Formula	Case	Theory	Remark	Result
freestanding ZrO$_2$ membrane with (111) faces and 8 cation layers, derived from the monoclinic P21/c polymorph	with 4 × (O replaced by 2 F) on each face per 49 Å² cell	r²SCAN+rVV10	not checked against measurements; the k-mesh can miss a band edge	bulk-referenced electron affinity (average of the two surfaces) 5.64 eV
free-standing Hf$_{0.5}$Zr$_{0.5}$O$_2$ slab (parent phase: polar orthorhombic Pca21, orientation: (101), cation layers: 8)	polar axis c, Hf and Zr in alternate planes, 1×2 cell, with 3 × (OH⁻ added on the positive face and H⁺ added on the negative face) per 74 Å² cell	r²SCAN+rVV10	not checked against measurements; sensitive to the arrangement of H; the k-mesh can miss a band edge	electron affinity of the P+ face measured from the bulk E$_C$ 1.94 eV; bulk-based EA of the negatively polarized surface 0.93 eV
free-standing HfO$_2$ slab (parent phase: polar orthorhombic Pca21, orientation: (101), cation layers: 8)	polar axis c, at +1.5% biaxial strain, with 1 × (OH⁻ added on the positive face and H⁺ added on the negative face) per 37 Å² cell	one-shot HSE06 on r²SCAN+rVV10 orbitals and geometries	not checked against measurements; sensitive to the arrangement of H; the k-mesh can miss a band edge	electron affinity of the P+ face measured from the bulk E$_C$ 2.28 eV; bulk-based EA of the negatively polarized surface 0.64 eV